oxygen interstitial close to the amorphous Al2O3/amorphous SiO2 interface, located 3.4 Å inside the amorphous Al2O3 layer from interface 1, coordinated by 1 O + 1 Si at charge +1 and by 2 Si at charge -2
functional: HSE06
remark: one site in one model; the defect moves or rebonds away from this site; its depth differs with its charge; this method missed its lab check
Et − Ev (+1/0), a-Al2O3: 0.84 eV
E_CBM(a-Al2O3) − ε(+1/0): 4.60 eV
Et − Ev (+1/0), a-SiO2: 1.36 eV
E_CBM(a-SiO2) − ε(+1/0): 6.11 eV

Ge(111), with one F on each top Ge atom, etch step H(g) → H (on the site's neighbour Ge), with the surface's Ge-Ge parted (the first reaction of H• near the Ge-Ge back bond of (*Ge)2GeF2; once the site has reacted with 1 F2), 1.25 nm² cell
functional: HSE06-D3(BJ)//r2SCAN+rVV10
remark: an adsorbed atom starts beneath the surface; its k-points omit Γ, so the gap may be too wide
calculated electronic band gap of the thin slab prior to the step, with surface states included: 1.84 eV
HOMO level of the slab before the etch step (E_vac = 0): -7.89 eV
pre-reaction lowest unoccupied energy level of the slab with respect to vacuum: -6.05 eV
calculated energy gap Eg of the thin slab with its surface states after reaction, before product desorption: 0.88 eV